Computed values

With HSE, we obtain for Nb₂PtTe₆ (#12) (remark: doubtful: it includes the strain energy of another functional's geometry) a ΔEf of -0.53 eV atom⁻¹.
Calculations on Rh₆B₂Sn₃Bi₂ (#189) with r²SCAN yield a density of electronic states g(E) within roughly 0.4 eV on either side of the Fermi level of 0.407 states/eV per atom.
With HSE, we obtain for Li_Ag (site 4 of 4) in Al₃Ag₅Sr₂ (#21) (1/15 substitution) a ΔE_sub of 0.10 eV.
Calculations on YCa₃ (#129) with GGA-PBEsol yield an average volume per atom of 37.7 Å3/atom.
Calculations on the (010) surface of Ba2ZnSn (P21/m) (7.2 Å film) with HSE yield an electron affinity (EA) of 2.68 eV.
With PET-MAD-S 1.6 (machine-learned potential), we obtain for Zn₃Mg₂S₄Se (#119) (remark: without LO-TO splitting) a highest phonon wavenumber at q = 0 (without LO–TO splitting) of 396 cm-1.
With DFT-LDA, we obtain for Pb_Sn in Sn₄AgPd (#123) (1/16 substitution) (remark: doubtful) a density of electronic states g(E) within roughly 0.4 eV on either side of the Fermi level of 0.469 states/eV per atom.
With DFT-LDA, we obtain for the (0 1 0) surface plane of B₃PAsSb (#8) (6.8 Å thick) an ionisation energy of 5.55 eV.